tetragonal Cs2Li4Br5Cl [I-42m] was studied in HSE06, where its atomic volume equals 29.5 Å³ per atom.
rhombohedral Ga2Al2PSb3 [R3m] was studied in GGA-PBEsol (remark: without LO-TO splitting), where its highest-frequency Γ mode without LO–TO splitting equals 416 cm-1.
rhombohedral La2SeF2Cl2 [R-3m] (+2.4% uniaxial strain along [1-100]) was studied in r2SCAN+D3(BJ), where its lattice constant c equals 30.94 angstrom, its density ρ equals 4.858 g/cm3, its mean nearest-neighbor separation equals 2.682 angstrom, its min. La–1NN distance equals 2.420 angstrom, its longest La bond length in the first coordination shell equals 2.474 angstrom and its average strain perpendicular to the loading direction equals -0.856 %.
Within MACE-MPA-0 (machine-learned potential), monoclinic Pb4Mg2S3Se3 [C2/m] (remark: without LO-TO splitting) is found to have a highest-frequency Γ mode without LO–TO splitting of 217 cm-1.
orthorhombic Si3CSn2 [Imm2] (+1.5% biaxial strain in the (100) plane) was studied in HSE06, where its calculated band gap Eg equals 0.00 eV.
Within r2SCAN+D3(BJ), orthorhombic Sn4N4At3Br [Fmm2] is found to have an atomic volume of 24.4 Å³ per atom.
hexagonal Ti4GaB2S [P-6m2] was studied in HSE06, where its N(E) within ~0.2 eV of EF equals 0.351 states/eV per atom.
Within HSE06, tetragonal AgCd2InS4 [I-42m] (-3% biaxial strain in the (001) plane) is found to have a lowest zone-center optical phonon frequency (negative if imaginary) of 45.25 cm-1.
rhombohedral KLu2FeO6 [R-3] was studied in HISS, where its calculated band gap Eg equals 3.28 eV.
Ni3Ge [I4/mmm] was studied in GGA-PBEsol (remark: without LO-TO splitting), where its highest-frequency Γ mode without LO–TO splitting equals 290 cm-1.
rhombohedral CdHg3Te4 [R3m] (at 0.5 GPa) was studied in HSE06, where its calculated band gap Eg equals 0.24 eV.
Within r2SCAN+D3(BJ), Sb4Se4I3Cl [Cm] (remark: without LO-TO splitting) is found to have a highest-frequency Γ mode without LO–TO splitting of 213 cm-1.
Within HSE06, tetragonal LiAgGa2S4 [I-42m] (-1.2% biaxial strain in the (001) plane) (remark: without LO-TO splitting) is found to have a highest-frequency Γ mode without LO–TO splitting of 384 cm-1.
rhombohedral Mg2AlIn3Se8 [R-3m] was studied in HSE06, where its electron effective mass m* equals 0.34 m_0.
Within PET-OMAD-S (machine-learned potential), Mg4ZnS3Se2 [R3m] is found to have an incompressibility of 55 GPa.
Within PET-MAD-S 1.6 (machine-learned potential), rhombohedral NaGaIn2Br6 [R-3] is found to have a formation energy of -1.10 eV/atom.
Ca2CdAl7 [P4mm] was studied in r2SCAN+SOC, where its atomic volume equals 21.3 Å³ per atom.
Within GGA-PBEsol, tetragonal Ru2NiAl3 [P4/mmm] (on the lattice of Ru2RhAl3) is found to have a mean nearest-neighbor separation of 2.564 angstrom and an average distance from the Ni site to its 8 nearest neighbors of 2.563 angstrom.
Within PET-OMat-S (machine-learned potential), tetragonal ZrMoN [P4/nmm] (+1% uniaxial strain along [110]) is found to have an energy difference ΔE with respect to the unstrained lattice of 1.664 meV/atom and a uniaxial stress (+ tensile, − compressive) of 3.840 GPa.
Within r²SCAN, orthorhombic Hf2Zn2Sn [Cmmm] is found to have a resistivity ρ at 300 K of 33.0 μΩ-cm.
tetragonal NbNi2Cu [P4/mmm] was studied in HSE06, where its lowest zone-center optical phonon frequency (negative if imaginary) equals -85.08 cm-1.
tetragonal BeZnS2 [P-4m2] (at 6 GPa) was studied in GGA-PBEsol, where its cell length a equals 3.510 angstrom, its lattice constant c equals 5.059 angstrom, its density ρ equals 3.691 g/cm3, its mean nearest-neighbor separation equals 2.123 angstrom, its min. Zn–1NN distance equals 2.253 angstrom and its longest Zn bond length in the first coordination shell equals 2.253 angstrom.
tetragonal NaScSe2 [I-42d] was studied in r²SCAN (remark: doubtful: it relaxed to a cell whose proportions differ from the given one's by over 8%), where its lowest zone-center optical phonon frequency (negative if imaginary) equals 57.35 cm-1, its ε∞ (isotropic average) equals 4.246, its directionally averaged long-wavelength refractive index equals 2.061 and its signed birefringence (nε − nω) equals 0.009.
Within LDA, trigonal Mg3Mn3Se4Te2 [P3m1] (+3% biaxial strain in the (0001) plane, other dimensions held) (remark: not the ground state) is found to have a net spin moment of 1.25 Bohr magnetons per atom.
orthorhombic WOF3 [Cmcm] (+2.4% biaxial strain in the (100) plane, other dimensions held) was studied in HSE06, where its N(E) within ~0.2 eV of EF equals 0.433 states/eV per atom.
Within BLYP, orthorhombic Mg3ZnO4 [Pmmm] is found to have a calculated band gap Eg of 2.80 eV.
Within rVV10, rhombohedral graphite (carbon) [R-3m] (-2% uniaxial strain along [11-20]) is found to have an energy difference ΔE with respect to the unstrained lattice of 11.64 meV/atom and a uniaxial stress (+ tensile, − compressive) of -21.23 GPa.
Within HSE06, orthorhombic AcZn2PAs2N2 [Fmm2] is found to have a calculated band gap Eg of 0.47 eV.
orthorhombic Cs3RbBr4 [Cmmm] (+2% uniaxial strain along [001]) was studied in r²SCAN, where its energy difference ΔE with respect to the unstrained lattice equals 0.583 meV/atom and its uniaxial stress (+ tensile, − compressive) equals 0.201 GPa.
Within PET-OMAD-S (machine-learned potential), TiRhCu2 [I4/mmm] is found to have a shear modulus (VRH average) of 73.22 GPa, an E_Hill of 192.8 GPa, a C11 of 252.7 GPa, a C12 of 173.5 GPa, a C13 of 123.9 GPa and a C33 of 241.0 GPa.
Within r2SCAN+D3(BJ), alpha-AuO2F6 (at 4 GPa) (remark: without LO-TO splitting) is found to have a highest-frequency Γ mode without LO–TO splitting of 1830 cm-1.
Within HSE06, tetragonal Cu2InGaTe4 [I-4] (+1.5% biaxial strain in the (110) plane) is found to have an atomic volume of 29.7 Å³ per atom.